First-principles data

| Formula | Symmetry | Case | Method | N(E) within ~0.2 eV of EF [states/eV per atom] | Average Fermi velocity [10⁵ m/s] | Intraband plasma frequency ωp (isotropic average) [eV] | in-plane Drude plasma frequency [eV] | Drude plasma energy ħω_p along the c axis [eV] | ρ × λ (directional average) [10⁻¹⁶ Ω m²] |
|---|---|---|---|---|---|---|---|---|---|
| tetragonal Ti2ZnGa | I4/mmm, #139 | at the lattice parameters of Ti2ZnSn | DFT (r2SCAN) | 0.945 | 3.368 | 4.263 | 4.487 | 3.775 | 10.22 |